Calculated properties

- Ni3S4 [I41/amd, #141], copper substituting for nickel (Cu_Ni) (4-fold site), site fraction 1/12: DFT-LDA density of states within about 0.4 eV of the Fermi level 0.627 states/eV per atom
- Ru5Cu2Al7 [P4/mmm]: WC density of states within about 0.4 eV of the Fermi level 0.480 states/eV per atom
- Pd2BiSb [P-6m2, #187]: GGA-PBE density of states within about 0.4 eV of the Fermi level 0.510 states/eV per atom
- Nb2InC MAX phase [P63/mmc], neutral Nb-on-In antisite, 32-atom cell: r²SCAN density of states within about 0.4 eV of the Fermi level 0.407 states/eV per atom